AgNiF6 [P2_1/c]; HSE06; largest absolute integrated magnetization in any Ag atomic sphere 1.00 Bohr magnetons; largest absolute integrated magnetization in any Ni atomic sphere 0.87 Bohr magnetons; largest absolute integrated magnetization in any F atomic sphere 0.12 Bohr magnetons
gadolinium iron garnet (Gd3Fe5O12); HSE06; largest absolute integrated magnetization in any Gd atomic sphere 6.90 Bohr magnetons; largest absolute integrated magnetization in any Fe atomic sphere 4.03 Bohr magnetons